Calculated properties

At the HSE06 hybrid DFT level, I substituting for Se (I_{Se}) in a sheet of SbSeCl (1 out of 10) shows an electron work function of 4.7 eV.
According to r2SCAN meta-GGA, Mn substituting for Ta (Mn_{Ta}) in Ta2V3Ni [R-3m, no. 166] (1 out of 8) has an electronic DOS in a window of about ±0.4 eV centered on the Fermi energy of 1.008 states/eV per atom, a spin polarization near EF of -0.79 %, a net spin magnetization integrated over the cell of 3.132 Bohr magnetons and a max. atomic spin moment ms of 3.530 Bohr magnetons.
At the CHGNet 0.3.0 (machine-learned potential) level, W4AlIn3O16 [P-1] shows a bulk modulus B of 160 GPa.
According to DFT (PBEsol), Au substituting for Ge (next to 3 Se and 3 Te) in Sn2Ge2SeTe3 [R3m] (1 in 8) has an a of 4.220 Å, a lattice constant c of 42.09 Å, an average of the 6 shortest interatomic distances from the doping site of 2.911 Å and a volume change per atom of -1.711 %.